r²SCAN+rVV10 gives the reaction SiH3CH3(g) + H* → SiH2CH3* + H2(g) (exchange with a surface group; the molecule's Si atom gives one of its own H atoms to the leaving group, and takes the surface's) at a surface Si atom on H-terminated Si(110) (1.25 nm² cell) a Δμ_z per cell at the TS relative to the surface before reaction (z along the outward normal) of 0.09 e Å and an outward dipole moment change Δμ per cell after the reaction step, relative to the surface before it, excluding any gas-phase product of 0.09 e Å.